Simulation summary

We ran HSE on PbGe5 [Cm] and found that its calculated band gap is 0.0 eV.

We ran PBE0-1/3 on Cu2ZnHfSe4 [I-4] and found that its calculated band gap is 3.5 eV.

When Pd3CuGa2 [P4/mmm] is calculated with HSE12s, the volume is 14 Å³ per atom.

We ran HISS on Hf2Ti3Ir [R-3m] and found that its lowest optical phonon at the zone centre (negative if imaginary) is 90.36 cm⁻¹.